Simulation summary

With DFT (PBE), we obtain for a (110)-oriented slab of PdScSb (~9 Å thick, indexed on the ordered crystal's axes, outermost Sb replaced by Ga) an E_vac − E_F of 3.49 eV.
Calculations on the Al2NiCo(110) surface (space group P4/mmm, no. 123) (film 6.0 angstroms in thickness) with PET-OMat-S (machine-learned potential) yield a surface energy of 1.77 J m⁻².